First-principles data

subsurface interstitial B under the ferromagnetic Ni(100) surface, 1.8 B atoms/nm², most stable site up to 2.15 Å deep / rev-vdW-DF2 (remark: a host atom moved far off its site) / height of B above the clean surface's top atoms -0.88 Å / distance from B to the nearest Ni 1.91 Å / Bader charge of B 0.02 e / change in the slab's magnetic moment -2.1 μB
HfZrO4 (space group Pc), Sc on Hf's site next to W on Hf's site, polar orthorhombic phase, Hf and Zr in alternate (001) planes, charge +1, atom: Sc with 7 O at 2.05 to 2.38 Å, part of the defect / r2SCAN / Bader charge of Sc (ground state) 2.12 e
beta-Ga2O3 (space group C2/m), Ca on Ga's site next to a vacancy of Ga, on the Ga site with 4 O neighbours at a mean 1.84 Å and the Ga site with 4 O neighbours at a mean 1.84 Å, net spin 4 μB at charge +2 and 3 μB at charge +1, in a metastable form at charge +1 / HISS (remark: it has rearranged away from the named sites; one charge is never the lowest (negative U); the same atoms are lower as another defect; the spin is unsure; the host also self-traps holes; such barriers missed their lab check, and real ones can be far lower) / classical capture barrier from the configuration-coordinate curves (hole capture at charge +1) 0.00 eV / Marcus capture barrier (hole capture at charge +1) 0.00 eV
In-substituted ZnO in the zinc blende structure, 12.5% of cation sites, charge-balanced by empty cation sites (6.25% of cation sites), stress-free, one quasi-random Zn39In6O48 cell / PBEsol (remark: not checked against measurements) / lattice constant a 4.571 Å
In vacancy with 2 added H atoms near the amorphous Al2O3/bixbyite In2O3(001) interface, 3.7 Å into the bixbyite In2O3 from interface 1 / r2SCAN (remark: one site in one model; not checked against measurements) / binding energy (positive if bound) relative to 2 free H atoms (charge -1 before and after) 10.77 eV / binding energy (positive if bound) relative to 2 free H atoms (Fermi level at the VBM of bixbyite In2O3) 9.98 eV / binding energy (positive if bound) relative to 2 free H atoms (Fermi level at mid-gap of bixbyite In2O3) 10.27 eV / binding energy (positive if bound) relative to 2 free H atoms (Fermi level at the CBM of bixbyite In2O3) 9.23 eV
the first transition state in the aqueous cleavage of the Nb-N bond of NbO(OH)2-NHNbO(OH)2 (a cluster model of the oxidised surface of a nitride of Nb) by HF with H3O⁺, 3 further explicit waters, etchant at 1 mol/L, its parts already together, a path on which the metal first binds the new group; at this point: Nb-F forms and H transfer / B3LYP-D4/C-PCM / magnitude of the imaginary frequency 102 cm-1
alpha-Al2O3 (space group R-3c), Mg on Al's site next to interstitial Cu, charge -1, spin 1/2, about C3 symmetry, nucleus: O with 3 Al at 1.79 to 1.88 Å and 1 Cu at 2.14 Å, 2.38 Å from the atom with the most spin, mean of 3 alike / PBEsol on HSE06 geometries (remark: this charge is never the stable one) / isotropic ¹⁷O hyperfine coupling a -156 MHz / axial ¹⁷O hyperfine coupling b (A∥ = a + 2b) -12.9 MHz / net spin on the atom (in its Voronoi cell) 0.095 electrons
ferroelectric orthorhombic hafnia, defect pair of Si at the Hf position and Ta at the Hf position, charge +1, C1 symmetry, local vibrational mode: the 3rd highest of 3 / r2SCAN (remark: its lab check passed, but had no case like this; the structure may be metastable in r2SCAN; may lie within the host's longitudinal optical band) / harmonic wavenumber 809 cm-1 / harmonic wavenumber (³⁰Si in place of ²⁸Si at the defect's Si) 800 cm-1
InAl3As4 (space group P-43m), Ge at the Al position, an ordered alloy / DD-RSH-CAM (remark: this method missed its lab check on levels) / emission width at 300 K (hole capture at charge 0) 0.26 eV
gas-phase abstraction Sc(Me-amd)3 + H → Sc(CH3NC(CH2)NCH3)(Me-amd)2 + H2, Me-amd: N,N'-dimethylacetamidinate / transition-state theory with Eckart tunneling on ωB97M-V//ωB97X-D3(BJ) (remark: not checked against measurements) / log10 of the reaction probability per collision (100 °C, high-pressure limit) -6.5 / log10 of the reaction probability per collision (200 °C, high-pressure limit) -5.7 / log10 of the reaction probability per collision (300 °C, high-pressure limit) -5.1 / log10 of the reaction probability per collision (400 °C, high-pressure limit) -4.6
a-SiO2 terminated by OH at an areal density of 4.1 nm⁻², band of the O-H stretch of hydrogen-bonded OH bonded to Ru and Si (one mode per cell) at the reacting site before the step O-H* + O-Ru(EtCp)* → (O)2Ru* + EtCpH (earlier: Ru(EtCp)(dmpd) binds at O-H and loses dmpd as Hdmpd; dmpd = 2,4-dimethylpentadienyl), 1.5 nm² cell / PBEsol (remark: one small patch, and a learned potential made the glass) / mean length of the stretching bonds 1.001 Å
amorphous In-Ga-Zn-O (In:Ga:Zn = 1:3:6), O atom (bonded to 1 Ga and 3 Zn; 2.64 Å from the defect) at an O vacancy holding two H (charge +2; as one H on metal and a hydroxyl; the missing O was bonded to 1 Ga and 3 Zn; nearest metals Ga at 1.6 Å, Zn at 2.1 Å, Zn at 2.1 Å, Zn at 2.6 Å and In at 3.4 Å) / HSE06 on r2SCAN geometries (remark: such values missed their lab check; a learned potential made the glass; the sign means little, as η is near 1) / quadrupole coupling C_Q of ¹⁷O 2.84 MHz
hafnon (hafnium silicate), Cu at the Hf position, net spin 1 μB at charge -2 and 0 μB at charge -3 / HISS (remark: such values missed their lab check) / vertical emission energy if radiative (electron capture at charge -2) 1.20 eV / vertical photoionization energy (electron release from charge -3) 3.38 eV / vertical emission energy if radiative (hole capture at charge -3) 4.82 eV / vertical photoionization energy (hole release from charge -2) 7.01 eV
initially bare Si(111), with adatoms and rest atoms (2×2), then modified (added H: 1.3 per nm²), recoil ejection of SiH from the surface, kick along the outward normal to the group SiH as a whole, which has 3 Si-Si bonds to the surface and whose Si lies 1.49 Å below the highest atom, 1.54 nm² cell at 0 K, one trajectory after a recoil of 9.114 eV / r2SCAN molecular dynamics / force pulling the SiH back (at 7.05 fs) 3.66 eV/Å / force pulling the SiH back (at 14.73 fs) 5.27 eV/Å / force pulling the SiH back (at 23.81 fs) 3.65 eV/Å / force pulling the SiH back (at 35.09 fs) 1.94 eV/Å / force pulling the SiH back (at 50.49 fs) 1.42 eV/Å / force pulling the SiH back (at 70.29 fs) 0.95 eV/Å
amorphous In-Ga-Zn-O (In:Ga:Zn = 2:1:3), In atom (bonded to 6 O at 2.07 to 2.49 Å), defect-free, quenched sample 6 / HSE06 on r2SCAN geometries (remark: such values missed their lab check, which had only other elements; a learned potential made the glass) / quadrupole coupling C_Q of ¹¹⁵In -223 MHz
reaction Rh(cod)(Cp)* → Rh(Cp)* + cod* on Rh(111) precovered with 1.3 (Cp) per nm², 1.57 nm² cell, cod: 1,5-cyclooctadiene / r2SCAN+rVV10//rev-vdW-DF2 (remark: the same calculation in rev-vdW-DF2 missed its lab check on clean surfaces' barriers; the energy of spin polarization is rev-vdW-DF2's; DFT didn't follow the whole path; the slab's lower magnetic state isn't used; the clean surface's value is doubtful) / energy of the transition state less that on the clean surface, both relative to the gas 0.32 eV
O vacancy capturing one H in amorphous In-Sb-O (In:Sb = 5:1), charge -1, with H bonded to In at 1.74 Å, In at 2.07 Å, and 2.40 Å from the nearest O / r2SCAN (remark: a learned potential made the glass; this method's wavenumbers just missed their lab check) / highest harmonic wavenumber of H 1694 cm-1 / Bader charge of H -0.38 e
amorphous In-Ga oxide (In:Ga = 1:1), O atom (bonded to 1 In and 2 Ga; 1.63 Å from the defect) at interstitial H (charge -1; as a hydroxyl; nearest metals Ga at 2.3 Å, Ga at 2.6 Å, In at 2.6 Å, Ga at 2.6 Å and In at 2.7 Å) / HSE06 on r2SCAN geometries (remark: such values missed their lab check; a learned potential made the glass; metals trap two of the electrons, and in HSE06 such forms are almost never as stable as charge +1; includes a lasting rearrangement of the glass) / quadrupole coupling C_Q of ¹⁷O 3.24 MHz
bare GaN(10-10), Ga atom (bonded to 3 C, and to N of the surface) of intact adsorbed GaMe3, coverage 1.01 per nm² / PBEsol ΔSCF on r2SCAN+rVV10 geometries (remark: its lab check passed, but had no case like this; its calibration, in a metal, may not carry over; at best metastable, as a reacted form is lower) / core-level Ga 2p3/2 binding energy (from the vacuum level of the adsorbate-free surface, calibrated to one measured line) 1120.81 eV
adsorbate-free Al(111), O atom (bonded to 3 Al of the surface) of reacted Mo(CO)6 (split into C6MoO5 (on Al) and O (on Al)), coverage 0.91 per nm² / PBEsol ΔSCF on r2SCAN+rVV10 geometries (remark: not checked against measurements; other products may be lower) / core-level O 1s binding-energy shift (relative to O bonded to C in gaseous hexacarbonylmolybdenum, after adding the adsorbate-free surface's work function) -4.68 eV
gas-phase ligand exchange WH2Cp2 + SiH3N(CH3)2 → WH(N(CH3)2)Cp2 + SiH4 / PW6B95-D3(BJ)//ωB97X-D3(BJ) (remark: not checked against measurements) / reaction enthalpy at 298 K 69.8 kJ/mol
short-circuited TiN(111)/HfO2(001)/TiN(111) capacitor with a polar Pca2_1 film and Ti-terminated electrodes, 8 cation planes thick, rock-salt TiN strained to fit the film, abrupt single-domain model, polarization counted from cubic fluorite, with 1 O added for each outermost cation at its top interface, polarized toward the top interface, planes counted from the interface that the polarization points away from / r2SCAN+rVV10 (remark: not checked against measurements) / mean cation Bader charge in cation plane 7 2.64 e / mean cation Bader charge in cation plane 8 2.57 e
CaF2 (calcium fluoride) (space group Fm-3m), Re at the Ca position / r2SCAN / distance from the Re atom to its nearest neighbour, F (charge -2) 2.00 Å / displacement of the Re atom from the lattice site (charge -2) 1.02 Å / distance from the Re atom to its nearest neighbour, F (charge -3) 2.40 Å / displacement of the Re atom from the lattice site (charge -3) 0.93 Å / distance from the Re atom to its nearest neighbour, F (charge -4) 2.76 Å / displacement of the Re atom from the lattice site (charge -4) 0.93 Å
Ti-O bond breaking by HF(aq) in TiO2 modeled as a Ti(OH)3-OTi(OH)3 cluster, 4 further explicit waters, etchant at 1 mol/L, a path on which the metal first binds the new group / PBE0-D3(BJ)/SMD//B3LYP-D4 (remark: this method missed its lab check; includes the metal's uptake of water; the metal may hold too few waters; forms with a further bridge, which can be much lower, were left out) / Gibbs energy of the reactant complex relative to the separated reactants (25 °C) 9.4 kJ/mol / Gibbs energy of the first transition state relative to the separated reactants (Ti-F forms, 25 °C) 26.7 kJ/mol / Gibbs energy of the intermediate relative to the separated reactants (with the bond whole and a new group other than water on the metal, 25 °C) -22.6 kJ/mol / Gibbs energy of the second transition state relative to the separated reactants (Ti-O breaks, 25 °C) 19.7 kJ/mol / Gibbs energy of the product complex relative to the separated reactants (25 °C) 11.6 kJ/mol